formula; space group; system; theory; remark; result
cubic ruthenium aluminide; No. 221; free-standing 1.84 nm diameter [100] nanowire, 60-atom Al30Ru30 repeat unit; RPBE on rescaled r²SCAN geometries; functionals differ widely on its moments; "maximum atomic magnetic moment 0.75 Bohr magnetons; algebraically smallest magnetic moment on any atom (largest moment defined as positive) -0.75 Bohr magnetons; net total of the atom-resolved magnetic moments (60-atom cell) 0.00 Bohr magnetons"
Ru; P63/mmc; free-standing 1.21 nm diameter [2-1-10] nanowire, 23 atoms per repeat; r2SCAN; "magnetic here, unlike the bulk, perhaps spuriously; functionals differ widely on its moments; its moments gain little, and may vanish with more k-points"; "maximum atomic magnetic moment 0.54 Bohr magnetons; algebraically smallest magnetic moment on any atom (largest moment defined as positive) -0.29 Bohr magnetons; net total of the atom-resolved magnetic moments (23-atom cell) 1.28 Bohr magnetons"